Relaxed structures from a DFT study of these cases:
- an O vacancy with added H near the interface of Al2O3 on GaN(0001)
- an O vacancy near the interface of Al2O3 on GaN(0001)

They can include metastable forms and reference structures, such as a clean host or a free molecule. Learned potentials proposed many of the starting structures, and made any amorphous part.

A periodic cell (Al52Ga75H5N75O78, charge -1), relaxed in r2SCAN:
285
Lattice="11.4785 0 0 -0.4415 11.47 0 -0.3313 -0.3754 23.6772" pbc="T T T"
N 7.863 5.5 0.022
N 0.794 10.092 0.027
N 8.745 2.456 0.107
N 2.532 4.018 0.055
N 10.957 4.791 0.101
N 6.957 8.555 0.142
N 6.537 0.175 0.219
N 0.336 1.693 0.179
N 4.744 6.27 0.158
N 1.681 7.069 0.249
N 3.896 9.366 0.176
N 10.042 7.838 0.303
N 9.152 10.891 0.29
Ga 5.157 1.489 0.665
Ga 2.155 2.207 0.694
Ga 7.36 3.742 0.676
Ga 2.542 10.636 0.743
Ga 10.479 3.017 0.769
Ga 4.311 4.475 0.752
Ga 1.223 5.249 0.798
Ga 9.579 6.002 0.805
Ga 6.554 6.75 0.774
Ga 3.475 7.576 0.826
Ga 0.342 8.364 0.844
Ga 5.661 9.831 0.823
Ga 10.968 11.344 0.802
Ga 8.296 0.735 0.857
Ga 8.677 9.085 0.898
N 5.181 1.45 2.65
N 2.109 2.211 2.662
N 10.499 2.98 2.716
N 7.39 3.735 2.667
N 4.304 4.496 2.707
N 1.224 5.269 2.738
N 6.526 6.789 2.729
N 2.537 10.628 2.702
N 10.951 11.38 2.739
N 8.283 0.697 2.779
N 9.608 6.018 2.752
N 3.434 7.566 2.757
N 0.35 8.336 2.774
N 8.716 9.092 2.814
N 5.643 9.857 2.757
Ga 3.426 0.944 3.341
Ga 5.635 3.221 3.336
Ga 6.5 0.189 3.368
Ga 0.351 1.705 3.362
Ga 8.724 2.492 3.372
Ga 2.545 3.983 3.365
Ga 10.939 4.754 3.395
Ga 7.837 5.503 3.371
Ga 4.759 6.276 3.369
Ga 1.669 7.048 3.404
Ga 10.054 7.804 3.403
Ga 6.949 8.569 3.414
Ga 3.864 9.362 3.379
Ga 0.793 10.118 3.409
Ga 9.176 10.887 3.403
N 6.511 0.178 5.319
N 3.416 0.937 5.301
N 0.341 1.698 5.321
N 8.736 2.476 5.328
N 5.635 3.228 5.298
N 2.536 3.989 5.325
N 10.938 4.754 5.349
N 7.843 5.519 5.325
N 4.753 6.289 5.325
N 3.86 9.355 5.331
N 9.181 10.877 5.348
N 1.659 7.045 5.353
N 10.055 7.805 5.355
N 6.959 8.582 5.358
N 0.779 10.105 5.353
Ga 5.177 1.449 5.943
Ga 4.306 4.502 5.946
Ga 11.385 -0.081 5.995
Ga 8.288 0.684 5.953
Ga 2.098 2.207 5.977
Ga 10.504 2.97 5.989
Ga 7.399 3.739 5.959
Ga 1.219 5.264 6.003
Ga 9.605 6.021 5.989
Ga 6.521 6.792 5.971
Ga 3.426 7.566 5.969
Ga 0.337 8.321 6.002
Ga 8.737 9.09 5.986
Ga 5.627 9.864 5.968
Ga 2.538 10.63 5.98
N 8.295 0.672 7.904
N 5.164 1.448 7.893
N 2.089 2.209 7.945
N 7.4 3.739 7.915
N 4.301 4.514 7.905
N 6.525 6.808 7.928
N 3.418 7.573 7.928
N 8.748 9.087 7.945
N 5.623 9.87 7.924
N 2.523 10.627 7.937
N -0.084 -0.092 7.955
N 10.512 2.964 7.959
N 1.21 5.269 7.983
N 9.597 6.016 7.952
N 0.334 8.313 7.965
Ga 6.516 0.203 8.517
Ga 8.729 2.453 8.536
Ga 5.624 3.226 8.506
Ga 4.752 6.302 8.526
Ga 6.968 8.605 8.539
Ga 3.409 0.934 8.576
Ga 0.342 1.674 8.628
Ga 2.551 3.986 8.57
Ga 10.91 4.755 8.618
Ga 7.829 5.521 8.582
Ga 1.667 7.06 8.603
Ga 10.052 7.787 8.607
Ga 3.85 9.361 8.555
Ga 0.776 10.088 8.621
Ga 9.186 10.88 8.576
N 5.62 3.224 10.45
N 6.508 0.247 10.455
N 3.387 0.933 10.542
N 8.729 2.449 10.477
N 4.758 6.32 10.48
N 6.971 8.648 10.5
N 3.841 9.379 10.515
N 9.207 10.883 10.529
N 0.34 1.636 10.637
N 2.584 3.987 10.556
N 10.89 4.755 10.63
N 7.785 5.52 10.564
N 1.693 7.054 10.607
N 10.045 7.753 10.578
N 0.78 10.028 10.599
Ga 5.626 9.951 11.017
Ga 5.158 1.471 11.111
Ga 10.46 2.921 11.123
Ga 7.378 3.695 11.073
Ga 4.375 4.531 11.064
Ga 1.238 5.255 11.093
Ga 6.495 6.864 11.116
Ga 3.471 7.602 11.145
Ga 8.76 9.118 11.106
Ga 8.279 0.668 11.17
Ga 2.103 2.216 11.21
Ga 2.512 10.625 11.211
Ga 9.509 6.015 11.302
Ga 0.317 8.25 11.264
Ga -0.529 11.287 11.296
H 8.302 0.598 12.704
O 5.35 10.177 12.844
O 7.288 3.238 12.886
O 4.925 4.657 12.924
O 4.916 1.622 12.976
O 1.205 5.176 12.969
O 6.459 7.364 12.951
O 3.919 7.552 12.997
O 8.991 8.998 12.966
O 1.807 2.519 13.075
O 10.364 2.953 13.071
O -0.303 10.764 13.123
O 2.525 10.916 13.093
O 8.903 6.13 13.165
O 0.146 7.918 13.208
Al 0.441 3.66 13.717
Al 8.096 7.676 13.698
Al 5.605 3.124 13.761
Al 4.373 6.057 13.829
Al 5.276 8.643 13.755
Al 4.179 11.227 13.828
Al 8.716 2.852 13.875
Al 0.582 6.441 14.063
Al 10.53 9.265 14.054
Al 1.122 11.194 14.298
Al 2.699 2.464 14.617
O 10.974 5.085 14.636
H 2.93 5.75 14.56
O 8.62 1.305 14.778
Al 9.264 5.686 14.932
O 6.887 8.625 14.915
O 4.258 9.544 14.937
O 4.112 3.46 15.003
O 5.527 0.493 15.139
O 9.602 7.597 15.093
O 3.008 0.817 15.238
O 0.41 0.864 15.179
O 8.84 3.989 15.176
O 0.721 9.701 15.229
O 6.587 2.946 15.288
O 9.441 10.26 15.277
Al 10.14 0.533 15.369
O 1.235 3.312 15.378
O 4.877 6.7 15.411
Al 7.022 1.178 15.681
O 7.522 5.96 15.792
O 1.15 6.374 15.816
Al 7.945 9.653 15.983
Al 2.958 6.519 16.114
Al 6.483 7.346 16.228
Al 7.409 4.196 16.324
Al 0.112 4.95 16.355
Al 4.473 0.885 16.563
Al 4.097 9.251 16.627
O 7.239 11.095 16.621
Al 0.579 2.002 16.678
Al 4.356 3.924 16.722
O 2.656 8.192 16.737
O 10.282 1.524 16.824
Al 1.066 9.119 16.83
O 10.04 5.81 16.905
Al 9.642 7.555 16.977
O 8.007 8.274 17.097
O 6.151 1.467 17.303
O 3.21 5.211 17.306
O 3.796 2.38 17.369
O 5.912 4.489 17.405
O 5.354 8.184 17.39
O -0.589 8.747 17.403
O 0.101 3.629 17.532
O 3.958 10.789 17.493
O 8.538 3.864 17.76
Al 7.131 0.365 18.147
O 1.453 1.347 18.073
Al 9.515 2.463 18.066
O 1.572 9.84 18.434
Al 9.116 5.353 18.686
O 8.493 1.185 18.798
O 9.676 7.178 18.956
Al 10.289 9.289 19.044
Al 3.409 2.364 19.107
Al 5.051 7.707 19.081
Al 1.538 -0.026 19.168
Al 5.909 4.667 19.234
O -0.629 10.999 19.233
O 2.174 3.691 19.333
Al 2.897 5.359 19.27
O 4.623 6.024 19.338
O 1.591 6.646 19.286
O 8.691 10.092 19.299
O 5.901 10.765 19.288
Al 0.337 3.48 19.38
O 3.711 8.81 19.426
Al 4.08 10.647 19.387
O 10.585 2.196 19.479
O 10.696 4.939 19.518
O 3.383 0.605 19.594
Al 1.908 8.442 19.624
Al 9.889 0.489 19.678
O 4.886 3.269 19.712
O 7.566 5.214 19.695
Al -0.235 6.665 19.828
O 6.501 8.071 19.935
Al 7.136 9.654 19.857
O 0.086 8.496 20.053
O 1.563 -0.298 21.101
O 3.023 5.191 21.25
O 6.751 2.074 21.344
O 0.552 3.622 21.292
O 3.946 10.613 21.317
O 9.346 0.617 21.402
O 2.014 8.617 21.444
O 3.39 2.301 21.48
O 5.808 4.81 21.497
Al 5.277 2.948 21.587
O 8.966 3.85 21.57
O 10.789 6.34 21.566
O 7.263 9.747 21.62
Al 3.138 0.459 21.672
Al 7.618 5.142 21.653
O 8.032 6.93 21.719
O 4.818 7.647 21.715
O 10.03 9.266 21.742
Al 2.243 3.68 21.849
Al 0.461 9.587 21.77
Al 8.364 2.129 21.906
Al 10.613 4.521 21.892
Al 6.63 8.066 21.897
Al 4.459 5.907 21.983
Al 3.637 8.992 22.006
Al 9.629 7.537 22.166
Al 8.771 10.476 22.158
H -0.02 1.296 22.834
H 6.247 -0.228 22.875
H 1.346 6.725 22.906
N 3.087 0.522 23.626
N 5.259 2.875 23.623

A periodic cell (Al52Ga75H5N75O78, charge +1), relaxed in r2SCAN:
285
Lattice="11.4785 0 0 -0.4415 11.47 0 -0.3313 -0.3754 23.6772" pbc="T T T"
N 7.854 5.505 0.031
N 0.791 10.099 0.037
N 8.738 2.463 0.111
N 2.523 4.03 0.074
N 10.951 4.797 0.111
N 6.951 8.561 0.145
N 6.532 0.179 0.23
N 0.333 1.698 0.191
N 4.736 6.278 0.162
N 3.888 9.372 0.178
N 1.674 7.075 0.256
N 10.035 7.841 0.301
N 9.148 10.898 0.291
Ga 5.154 1.495 0.667
Ga 2.153 2.216 0.698
Ga 7.352 3.746 0.674
Ga 2.538 10.642 0.744
Ga 10.473 3.021 0.767
Ga 4.309 4.481 0.753
Ga 1.216 5.256 0.804
Ga 9.57 6.008 0.803
Ga 6.547 6.755 0.769
Ga 3.471 7.582 0.825
Ga 0.334 8.368 0.84
Ga 5.655 9.833 0.821
Ga 10.962 11.347 0.803
Ga 8.293 0.74 0.856
Ga 8.671 9.09 0.891
N 5.182 1.446 2.661
N 2.109 2.211 2.671
N 10.501 2.979 2.72
N 7.394 3.734 2.676
N 4.305 4.497 2.716
N 1.224 5.269 2.747
N 6.526 6.788 2.733
N 2.538 10.626 2.71
N 10.951 11.378 2.744
N 8.285 0.694 2.782
N 9.609 6.017 2.757
N 3.434 7.566 2.762
N 0.349 8.333 2.775
N 8.716 9.091 2.813
N 5.643 9.854 2.761
Ga 3.427 0.942 3.338
Ga 5.637 3.22 3.331
Ga 6.503 0.185 3.364
Ga 0.351 1.703 3.358
Ga 8.727 2.489 3.368
Ga 2.546 3.983 3.364
Ga 10.94 4.753 3.392
Ga 7.838 5.503 3.367
Ga 4.761 6.276 3.367
Ga 1.669 7.048 3.401
Ga 10.054 7.804 3.398
Ga 6.95 8.567 3.41
Ga 3.865 9.36 3.377
Ga 0.793 10.114 3.406
Ga 9.177 10.882 3.4
N 6.518 0.171 5.318
N 3.419 0.931 5.301
N 0.345 1.688 5.32
N 8.745 2.467 5.326
N 5.641 3.221 5.296
N 2.54 3.983 5.327
N 10.947 4.746 5.35
N 7.85 5.513 5.327
N 4.76 6.285 5.328
N 3.867 9.349 5.334
N 1.666 7.038 5.353
N 10.061 7.8 5.355
N 6.965 8.575 5.358
N 0.783 10.096 5.352
N 9.185 10.866 5.35
Ga 8.294 0.675 5.948
Ga 5.184 1.44 5.934
Ga 7.408 3.728 5.948
Ga 4.314 4.493 5.937
Ga 11.39 -0.092 5.99
Ga 2.102 2.199 5.971
Ga 10.512 2.962 5.984
Ga 1.228 5.259 6.001
Ga 9.616 6.014 5.981
Ga 6.53 6.786 5.97
Ga 3.432 7.56 5.966
Ga 0.345 8.311 5.999
Ga 8.74 9.078 5.988
Ga 5.637 9.857 5.963
Ga 2.542 10.622 5.973
N -0.076 -0.112 7.949
N 8.307 0.657 7.898
N 5.175 1.432 7.882
N 2.095 2.196 7.936
N 7.417 3.718 7.901
N 4.315 4.498 7.893
N 9.622 6.001 7.94
N 6.543 6.792 7.932
N 3.431 7.561 7.926
N 5.639 9.857 7.921
N 2.529 10.614 7.927
N 10.529 2.95 7.953
N 1.229 5.259 7.98
N 0.349 8.292 7.96
N 8.753 9.064 7.951
Ga 6.528 0.191 8.515
Ga 8.747 2.435 8.532
Ga 5.64 3.209 8.492
Ga 4.764 6.284 8.512
Ga 3.862 9.356 8.54
Ga 3.419 0.923 8.561
Ga 0.351 1.652 8.62
Ga 2.565 3.969 8.559
Ga 10.932 4.739 8.612
Ga 7.858 5.495 8.556
Ga 1.685 7.048 8.612
Ga 10.069 7.771 8.607
Ga 6.97 8.593 8.554
Ga 0.784 10.066 8.614
Ga 9.192 10.86 8.571
N 5.638 3.208 10.427
N 6.521 0.239 10.451
N 3.397 0.922 10.517
N 8.755 2.429 10.47
N 2.599 3.964 10.532
N 7.842 5.481 10.522
N 4.78 6.297 10.465
N 6.956 8.627 10.54
N 3.851 9.384 10.491
N 9.204 10.85 10.518
N 0.348 1.607 10.62
N 10.933 4.733 10.607
N 1.731 7.039 10.62
N 10.07 7.733 10.569
N 0.785 9.997 10.581
Ga 4.382 4.504 11.046
Ga 6.55 6.805 11.049
Ga 5.165 1.462 11.099
Ga 10.486 2.905 11.129
Ga 7.399 3.669 11.059
Ga 1.274 5.234 11.118
Ga 3.52 7.61 11.124
Ga 8.768 9.084 11.111
Ga 5.612 9.961 11.051
Ga 8.294 0.651 11.172
Ga 2.112 2.194 11.203
Ga 2.51 10.617 11.18
Ga 9.565 5.985 11.288
Ga 0.338 8.22 11.3
Ga -0.531 11.25 11.276
H 8.329 0.564 12.704
O 7.308 3.219 12.866
O 4.955 4.659 12.873
O 4.155 7.67 12.925
O 5.258 10.33 12.853
O 4.844 1.683 12.951
O 1.813 2.48 13.043
O 1.254 5.112 12.966
O 6.57 6.961 12.957
O 8.94 8.901 12.951
O 2.457 10.921 13.038
O 10.393 2.967 13.058
O 9.052 6.063 13.127
O -0.353 10.686 13.084
O 0.172 7.842 13.21
Al 5.025 6.251 13.588
Al 8.12 7.537 13.707
Al 5.607 3.146 13.755
Al 0.477 3.649 13.752
Al 4.475 -0.045 13.87
Al 8.745 2.864 13.867
Al 5.128 8.909 13.853
Al 0.868 6.443 14.14
Al 10.496 9.167 14.056
Al 1.06 11.111 14.239
H 2.586 6.654 14.367
Al 2.747 2.443 14.563
O -0.378 5.085 14.688
O 8.663 1.318 14.769
O 6.76 8.625 14.81
O 4.121 3.496 14.941
Al 9.38 5.672 14.9
O 4.112 9.682 15.012
O 5.588 0.549 15.104
O 3.127 0.784 15.131
O 9.568 7.602 15.065
O 0.439 0.785 15.176
O 8.894 4.001 15.163
O 0.675 9.63 15.192
O 9.395 10.231 15.225
O 6.62 2.983 15.259
O 4.829 6.623 15.321
Al 10.157 0.494 15.371
O 1.305 3.203 15.367
O 7.488 5.982 15.628
Al 7.073 1.215 15.668
Al 7.874 9.649 15.899
O 1.065 6.419 16.055
Al 2.899 6.601 16.064
Al 6.413 7.319 16.172
Al 7.436 4.237 16.28
Al 0.038 5.027 16.455
Al 4.561 0.927 16.554
Al 0.614 2 16.65
Al 4.362 3.999 16.647
O 7.237 11.094 16.596
Al 4.037 9.316 16.698
O 10.327 1.498 16.815
O 2.632 8.24 16.767
Al 1.015 9.089 16.815
O 9.936 5.832 16.876
Al 9.573 7.581 16.981
O 7.917 8.26 17.008
O 3.224 5.268 17.242
O 6.206 1.506 17.289
O 3.831 2.424 17.285
O 5.295 8.168 17.34
O 5.926 4.553 17.356
O 10.821 8.784 17.387
O 0.055 3.619 17.509
O 3.982 10.867 17.532
O 8.533 3.874 17.74
Al 9.561 2.492 18.025
Al 7.163 0.379 18.132
O 1.528 1.4 18.075
O 1.537 9.861 18.41
Al 9.078 5.359 18.693
O 8.523 1.213 18.765
O 9.634 7.18 18.935
Al 3.339 2.374 18.988
Al 10.297 9.352 19.028
Al 5.036 7.724 19.054
Al 1.55 -0.001 19.166
Al 5.88 4.665 19.19
Al 2.885 5.389 19.234
O -0.624 11.054 19.223
O 2.154 3.731 19.286
O 4.609 6.041 19.328
O 1.58 6.675 19.284
O 8.694 10.11 19.3
O 5.923 10.804 19.295
Al 0.329 3.515 19.376
O 3.711 8.856 19.409
Al 4.105 10.701 19.418
O 10.596 2.225 19.476
O 10.69 4.968 19.479
O 3.38 0.643 19.619
Al 1.9 8.469 19.604
Al 9.893 0.536 19.679
O 4.834 3.28 19.673
O 7.532 5.205 19.694
Al -0.258 6.692 19.81
O 6.483 8.094 19.915
Al 7.139 9.671 19.856
O 0.065 8.52 20.037
O 1.558 -0.278 21.109
O 6.732 2.1 21.346
O 0.55 3.655 21.29
O 3.006 5.208 21.251
O 3.949 10.639 21.334
O 9.336 0.637 21.402
O 2.005 8.64 21.431
O 3.389 2.329 21.537
O 5.782 4.809 21.51
Al 5.242 2.962 21.555
O 8.959 3.866 21.574
Al 7.592 5.142 21.64
O 10.77 6.351 21.553
O 7.263 9.749 21.621
Al 3.134 0.491 21.673
O 8.013 6.932 21.716
O 4.808 7.661 21.717
O 10.03 9.279 21.756
Al 0.456 9.604 21.769
Al 8.347 2.145 21.902
Al 2.239 3.703 21.861
Al 10.606 4.537 21.899
Al 6.618 8.074 21.886
Al 4.443 5.918 21.977
Al 3.628 9.008 22.001
Al 9.613 7.546 22.158
Al 8.768 10.49 22.153
H -0.02 1.3 22.847
H 6.239 -0.223 22.886
H 1.34 6.726 22.913
N 3.08 0.529 23.643
N 5.256 2.879 23.645

A periodic cell (Al52Ga75H5N75O78, charge +3), relaxed in r2SCAN:
285
Lattice="11.4785 0 0 -0.4415 11.47 0 -0.3313 -0.3754 23.6772" pbc="T T T"
N 7.855 5.496 0.041
N 0.797 10.089 0.037
N 8.739 2.459 0.125
N 5.619 3.238 0.117
N 2.535 4.018 0.091
N 10.95 4.799 0.136
N 6.955 8.553 0.142
N 6.538 0.172 0.245
N 0.344 1.693 0.196
N 4.739 6.265 0.155
N 3.89 9.361 0.168
N 1.678 7.065 0.253
N 10.038 7.837 0.294
N 9.156 10.893 0.303
Ga 5.159 1.458 0.744
Ga 2.161 2.202 0.722
Ga 10.482 3.012 0.779
Ga 7.399 3.752 0.755
Ga 4.302 4.491 0.807
Ga 1.22 5.25 0.819
Ga 9.571 6.012 0.82
Ga 6.552 6.752 0.78
Ga 3.473 7.574 0.827
Ga 0.337 8.358 0.844
Ga 5.66 9.822 0.825
Ga 2.544 10.632 0.751
Ga 10.971 11.344 0.812
Ga 8.301 0.733 0.873
Ga 8.677 9.085 0.898
N 5.191 1.439 2.702
N 2.122 2.209 2.684
N 10.513 2.978 2.726
N 7.414 3.737 2.721
N 4.312 4.5 2.746
N 6.534 6.786 2.737
N 2.548 10.624 2.709
N 10.964 11.378 2.747
N 8.295 0.695 2.793
N 1.234 5.268 2.754
N 9.617 6.02 2.765
N 3.443 7.564 2.76
N 0.359 8.332 2.774
N 8.726 9.089 2.815
N 5.651 9.851 2.76
Ga 6.519 0.176 3.38
Ga 3.431 0.935 3.359
Ga 0.361 1.702 3.366
Ga 8.748 2.484 3.389
Ga 5.648 3.22 3.354
Ga 2.551 3.983 3.382
Ga 10.949 4.754 3.398
Ga 7.851 5.514 3.389
Ga 4.77 6.283 3.382
Ga 1.679 7.048 3.405
Ga 10.065 7.806 3.403
Ga 6.96 8.567 3.413
Ga 3.874 9.358 3.378
Ga 0.803 10.112 3.407
Ga 9.19 10.881 3.402
N 6.533 0.173 5.325
N 3.429 0.934 5.313
N 0.359 1.696 5.324
N 8.764 2.471 5.338
N 5.653 3.227 5.311
N 2.552 3.989 5.338
N 7.864 5.524 5.34
N 4.773 6.293 5.337
N 3.878 9.353 5.332
N 9.2 10.872 5.348
N 10.96 4.752 5.353
N 1.679 7.043 5.354
N 10.076 7.805 5.356
N 6.978 8.581 5.359
N 0.797 10.101 5.351
Ga 8.31 0.678 5.946
Ga 5.197 1.442 5.933
Ga 7.424 3.735 5.943
Ga 4.325 4.502 5.94
Ga -0.074 -0.084 5.982
Ga 2.114 2.205 5.972
Ga 10.53 2.97 5.99
Ga 1.238 5.266 6.001
Ga 9.634 6.022 5.981
Ga 6.543 6.796 5.973
Ga 3.442 7.567 5.963
Ga 0.358 8.319 5.993
Ga 8.757 9.087 5.978
Ga 5.647 9.862 5.958
Ga 2.555 10.625 5.974
N -0.058 -0.095 7.941
N 8.323 0.668 7.895
N 5.192 1.439 7.88
N 2.113 2.21 7.936
N 7.436 3.729 7.892
N 4.328 4.513 7.9
N 9.643 6.012 7.943
N 6.558 6.808 7.938
N 3.444 7.572 7.925
N 8.775 9.081 7.942
N 5.649 9.869 7.914
N 2.546 10.623 7.93
N 10.549 2.967 7.962
N 1.243 5.273 7.984
N 0.364 8.305 7.956
Ga 6.546 0.199 8.501
Ga 3.434 0.935 8.547
Ga 8.762 2.447 8.517
Ga 5.661 3.219 8.462
Ga 7.877 5.503 8.533
Ga 4.776 6.301 8.502
Ga 6.992 8.619 8.523
Ga 3.878 9.363 8.534
Ga 0.372 1.666 8.61
Ga 2.576 3.982 8.55
Ga 10.953 4.755 8.615
Ga 1.698 7.062 8.598
Ga 10.085 7.785 8.59
Ga 0.796 10.081 8.595
Ga 9.212 10.879 8.554
N 6.541 0.245 10.444
N 5.665 3.22 10.396
N 3.415 0.94 10.51
N 8.768 2.447 10.456
N 2.611 3.984 10.536
N 7.858 5.495 10.503
N 4.797 6.321 10.474
N 6.988 8.667 10.507
N 3.87 9.384 10.493
N 9.231 10.884 10.503
N 0.376 1.631 10.614
N 10.961 4.757 10.638
N 1.74 7.062 10.612
N 10.084 7.752 10.56
N 0.796 10.021 10.567
Ga 5.191 1.481 11.043
Ga 7.415 3.686 11.039
Ga 4.404 4.506 10.987
Ga 6.588 6.849 10.96
Ga 5.63 9.971 11.034
Ga 10.499 2.915 11.095
Ga 1.306 5.268 11.123
Ga 3.517 7.619 11.129
Ga 8.796 9.121 11.075
Ga 2.526 10.626 11.144
Ga 8.314 0.669 11.153
Ga 2.134 2.213 11.194
Ga 9.567 6.007 11.267
Ga 0.351 8.251 11.256
Ga -0.509 11.284 11.259
H 8.344 0.594 12.688
O 5.013 4.633 12.811
O 4.893 1.694 12.915
O 7.327 3.238 12.852
O 6.571 7.107 12.881
O 8.988 8.975 12.925
O 5.238 10.299 12.852
O 10.412 2.952 13.028
O 1.365 5.206 13.015
O 4.055 7.593 12.992
O 2.488 10.93 13.002
O 1.827 2.536 13.057
O 9.003 6.118 13.106
O -0.319 10.756 13.081
O 0.192 7.905 13.21
Al 5.115 6.239 13.401
Al 4.499 0.042 13.732
Al 5.624 3.158 13.724
Al 0.483 3.677 13.668
Al 8.148 7.63 13.66
Al 8.763 2.843 13.825
Al 5.137 8.875 13.846
Al 10.523 9.249 14.025
Al 0.663 6.442 14.089
Al 1.11 11.191 14.217
O 11.004 5.092 14.54
Al 2.714 2.518 14.614
O 8.654 1.316 14.755
O 6.828 8.631 14.806
O 4.1 3.573 14.918
Al 9.309 5.688 14.879
O 9.604 7.62 15.048
O 5.573 0.448 15.064
O 3.096 0.809 15.053
O 8.897 3.978 15.134
O 4.121 9.451 15.085
O 0.438 0.848 15.163
O 6.596 2.948 15.24
O 5.103 6.513 15.185
O 0.704 9.73 15.2
O 9.425 10.252 15.214
Al 10.155 0.511 15.339
O 1.196 3.299 15.379
H 4.23 6.795 15.48
Al 7.045 1.18 15.63
O 7.563 5.976 15.659
O 1.145 6.205 15.89
Al 7.913 9.675 15.895
Al 7.446 4.204 16.243
Al 6.552 7.355 16.199
Al 0.003 4.799 16.271
Al 4.529 0.834 16.483
O 7.242 11.106 16.585
Al 0.56 1.955 16.664
Al 4.371 3.963 16.657
O 10.301 1.416 16.846
O 10.031 5.806 16.81
Al 3.983 9.194 16.758
O 2.465 8.228 16.889
Al 0.962 9.303 16.852
Al 9.62 7.559 16.954
O 7.963 8.282 17.007
O 3.742 2.349 17.112
O 6.133 1.465 17.25
O 5.95 4.556 17.289
Al 2.161 6.54 17.264
O 5.264 8.018 17.318
O 10.814 8.823 17.393
O -0.018 3.543 17.517
O 3.223 5.165 17.461
O 3.924 10.806 17.502
O 8.534 3.864 17.707
O 1.541 1.345 18.049
Al 9.561 2.479 18.022
Al 7.136 0.388 18.112
O 1.512 9.939 18.463
Al 9.075 5.332 18.668
O 8.472 1.241 18.772
Al 3.138 2.25 18.766
O 1.483 6.748 18.947
O 9.606 7.151 18.868
Al 10.264 9.373 19.046
Al 5.938 4.645 19.113
Al 5.064 7.704 19.086
Al 1.51 0.015 19.26
O 4.54 3.508 19.325
O 2.051 3.578 19.339
O 3.699 8.827 19.338
O 8.662 10.14 19.288
O 5.887 10.814 19.27
O -0.653 11.066 19.278
Al 0.263 3.512 19.437
Al 3.311 4.877 19.399
O 4.735 6.032 19.406
Al 4.07 10.694 19.393
O 10.568 2.202 19.496
O 10.672 4.963 19.463
O 3.363 0.66 19.623
Al 1.87 8.498 19.571
Al 9.833 0.531 19.689
O 7.546 5.16 19.692
Al -0.316 6.694 19.758
O 6.505 8.127 19.911
Al 7.112 9.719 19.88
O 0.04 8.501 20.019
O 1.571 -0.267 21.147
O 3.037 5.14 21.228
O 6.699 2.111 21.349
O 0.533 3.658 21.334
O 3.933 10.607 21.301
O 9.294 0.633 21.41
O 1.998 8.611 21.389
O 5.762 4.703 21.539
O 10.761 6.349 21.52
O 3.52 2.348 21.608
O 8.957 3.854 21.587
O 7.252 9.764 21.638
Al 3.179 0.496 21.695
Al 7.586 5.113 21.659
O 8.003 6.912 21.706
O 4.811 7.644 21.695
O 10.02 9.277 21.741
Al 0.452 9.6 21.79
Al 8.33 2.142 21.921
Al 5.285 2.92 21.901
Al 2.241 3.651 21.891
Al 10.594 4.543 21.944
Al 6.624 8.076 21.891
Al 4.466 5.897 21.976
Al 3.619 8.985 21.999
Al 9.605 7.537 22.156
Al 8.763 10.49 22.173
H 6.238 -0.222 22.902
H -0.006 1.298 22.852
H 1.336 6.715 22.91
N 3.101 0.524 23.657
